Task: estimate the DFT-LDA result for monoclinic PS₃F (Pc) ((100) in-plane biaxial strain of +3.6%, no out-of-plane cell relaxation).
Answer: directionally averaged hole effective mass (harmonic mean) 1.526 m0